Al1 In7 P8 [No. 216] by r²SCAN+rVV10 -> max. principal κ_L (300 K, BTE, r2SCAN) 35.34 W/m·K